Computed values

* CoPd [P-6m2], -1.5% uniaxial strain along [0001]: DFT-PBE volume 13.4 Å³ per atom
* Mn2Fe2N [Pmma]: MACE-MPA-0 (machine-learned potential) (remark: without LO-TO splitting) highest zone-center phonon 603 cm⁻¹
* MnZnPI [Cm]: DFT-PBE shortest distance from P to its first shell of neighbours 2.254 Å, longest distance from P to its first shell of neighbours 2.417 Å
* MoVS3Te [P3m1], +1.2% biaxial strain in the (0001) plane: DFT (LDA) (remark: doubtful: the average over energy may be far from the value at the Fermi level itself, and can even change the other way) density of states within about 0.2 eV of the Fermi level 0.558 states/eV per atom, spin polarisation near the Fermi level -10.58 %
* GaAlAs2 [Cm], +2% biaxial strain in the (001) plane: DFT (LDA) electron effective mass 0.05 electron masses
* PbI2 [P42/mnm]: hybrid DFT (HSE06) calculated smallest direct gap 2.900 eV; vs measured: PbI2 (P-3m1): band gap = 2.5 eV
* PtPdSi [F-43m], +3% uniaxial strain along [001], other dimensions held: rev-vdW-DF2 (remark: doubtful: differences from other cells or methods may come from unequal k-meshes, smearings or other settings; without LO-TO splitting) highest zone-center phonon 306 cm⁻¹
* TiCr3N4 [Pm-3m]: DFT-PBEsol (remark: not the ground state; doubtful) bulk modulus 270 GPa